Computed values

Calculations on the AbC/AcB structure of antiparallel (AP) bilayer PtS2 (compressive normal stress of 4 GPa across the layers, letters run bottom to top, capital letters denote anions) with rev-vdW-DF2 with spin-orbit coupling (remark: not checked against measurements) yield a ΔV (electrostatic potential averaged over atomic sites, top layer − bottom layer) of 147.2 mV.